When monoclinic C2N2NiSSe (Cm, no. 8) is calculated with BEEF-vdW, the E_form is 0.20 eV/atom.
When orthorhombic CoNiSi2 (Pmc2_1, no. 26) is calculated with DFT-PBEsol, the E_form is -0.62 eV/atom.
When CdAlAsSe (R3m) is calculated with SevenNet-0+D3(BJ) (machine-learned potential), the E_form is -0.50 eV/atom.
When rhombohedral C3Ta2TiV (R3m, no. 160) is calculated with SevenNet-0 (machine-learned potential), the E_form is -0.62 eV/atom.
When SrPdZnGa2 (I-4m2) is calculated with DFT-PBEsol, the E_form is -0.52 eV/atom.
When tetragonal CaCl4Pb (P4/mmm, no. 123) is calculated with optB88-vdW, the E_form is -2.03 eV/atom.
We ran DFT-r2SCAN on trigonal Pb4S3Se3Te2 (P3m1, no. 156) (remark: doubtful: it includes the strain energy of another functional's geometry) and found that its E_form is -0.12 eV/atom.
We ran SevenNet-0+D3(BJ) (machine-learned potential) on BiSbSSe2 (Cm) and found that its E_form is -0.38 eV/atom.
We ran DFT-PBEsol on monoclinic Bi2CuO6V (C2/m, no. 12) and found that its E_form is -1.44 eV/atom.
We ran PET-OMAD-S (machine-learned potential) on rhombohedral BePbSSe (R3m, no. 160) and found that its E_form is -0.45 eV/atom.
When AgAuZnGeTe4 (I-4) is calculated with r2SCAN+D3(BJ) (remark: doubtful: it includes the strain energy of another functional's geometry), the E_form is -0.16 eV/atom.
When triclinic Br5GaH2 (P1, no. 1) is calculated with optB88-vdW, the E_form is -0.74 eV/atom.